Computed values

(001)-oriented Be₂Sn₃Se₃S₃Br₄ surface (No. 10)
functional: r²SCAN
surface energy: 0.01 J/m2

(111̄)-oriented Ba₆SnO₂ surface (No. 12)
functional: r²SCAN+rVV10
surface energy: 0.40 J/m2

(100)-oriented Ni₇IrAs₇TeSe₈ surface (No. 1), no spin
functional: r²SCAN
surface energy: 0.40 J/m2

(103)-oriented BaCu₂Si₂ surface (No. 139)
functional: r²SCAN
surface energy: 0.48 J/m2

MgIr (Pm-3m), (110) surface
functional: r²SCAN+rVV10
surface energy: 1.94 J/m2

(104)-oriented Zr₆GeSi surface (No. 38)
functional: r²SCAN
surface energy: 1.84 J/m2

(100)-oriented bcc Hf surface
functional: r²SCAN
surface energy: 1.64 J/m2

(0001)-oriented LuAl₂₃B₄₈ surface (No. 166)
functional: GGA-PBEsol
surface energy: 1.56 J/m2